First-principles data

DFT (PBEsol) run on Cd₃Zn₃Se₅Te (space group Cm), In incorporated on the Cd sublattice (site 2 of 3), site fraction 1/9 finished: substitution energy = 0.99 eV
DFT (PBEsol) run on RhPt₃Zn₄ (space group P4/mmm), Ga incorporated on the Zn sublattice, site fraction 1/16 finished: substitution energy = -0.42 eV
r2SCAN+rVV10 run on CaHfGeO₅ (space group C2/c), F incorporated on the O sublattice (site 1 of 3), site fraction 1/20 finished: substitution energy = 1.24 eV
hybrid DFT (HSE06) run on As2O3, Si substituting for As (site 2 of 2) in a sheet, 1 in 8 finished: substitution energy = -1.44 eV